WPt6Ni (space group P4/mmm, tetragonal), neutral Va_{Pt} defect (next to 8 Pt and 4 W), 32-atom cell by PBEsol => mean outward shift of the defect site's first shell of neighbours -0.069 Å, largest shift of a host atom 0.087 Å
Al2PAs (space group R3m, rhombohedral), neutral P_{As} defect (site 2 of 4), 48-atom cell by r2SCAN => mean outward shift of the defect site's first shell of neighbours -0.061 Å, largest shift of a host atom 0.065 Å
VW2TaS8 (space group P3m1, trigonal), neutral Va_{W} defect (site 1 of 2), 36-atom cell by rVV10 => mean outward shift of the defect site's first shell of neighbours 0.020 Å, largest shift of a host atom 0.336 Å
BaTeSe (space group Imm2, orthorhombic), neutral Se_{Te} defect (4-fold site), 36-atom cell by r2SCAN => mean outward shift of the defect site's first shell of neighbours -0.085 Å, largest shift of a host atom 0.114 Å